Simulation summary

## aqueous [FeF(H2O)5]⁺, octahedral, quintet
B3LYP-D4/C-PCM with 12 explicit outer waters results
mean distance from iron to the coordinated fluorine atoms: 2.030 Å
average Fe–OH₂ bond length: 2.181 Å
number of hydrogen bonds donated to outer-sphere water molecules: 10
number of hydrogen bonds donated to the solute by outer-shell water molecules: 6